Calculated properties

Q: What does DFT (r2SCAN) give for Ti on Mo's site next to a vacancy of S in 2H-MoS2 (P63/mmc) (2H polytype, at the measured lattice, charge 0) (remark: such values missed their lab check, which had only other elements; the ground state's spin is unsure)?
A: The S 2p E$_{B}$(defective) − E$_{B}$(pristine) in the initial-state picture for an atom 2.3 Å from the defect centre is -0.02 eV, the initial-state S 2p core-level binding-energy shift relative to the perfect crystal, averaged over 2 atoms 2.5 Å from the defect center is -0.49 eV, the initial-state Mo 3d core-level binding-energy shift relative to the perfect crystal, averaged over 2 atoms 2.6 Å from the defect center is -0.24 eV, the initial-state S 2p core-level binding energy shift relative to the pristine crystal, averaged over 2 atoms at 3.4 Å from the defect center (lower value of 2 inequivalent site types at that distance) is -0.42 eV, the mean S 2p BE shift vs. defect-free bulk in the initial-state approximation (2 atoms 3.4 Å from the defect centre, higher-valued of 2 groups at this distance) is -0.08 eV and the initial-state Mo 3d core-level binding-energy shift relative to the perfect crystal, averaged over 2 atoms 3.4 Å from the defect center is -0.14 eV.